Calculated properties

monoclinic ordered SnTe$_{0.25}$Se$_{0.75}$ (Pm, monoclinic); r2SCAN+rVV10; Sn-5s N(E$_F$) per eV per Sn atom 0.001; Sn-5p N(E$_F$) per eV per Sn atom 0.007; Te-5s N(E$_F$) per eV per Te atom 0.001; Te-5p N(E$_F$) per eV per Te atom 0.003; Se-4p N(E$_F$) per eV per Se atom 0.002
tetragonal CrMoTa$_4$ (P4/mmm, tetragonal); r2SCAN; Ta-5d N(E$_F$) per eV per Ta atom 0.60; Mo-4d N(E$_F$) per eV per Mo atom 0.75; Cr-3d N(E$_F$) per eV per Cr atom 0.99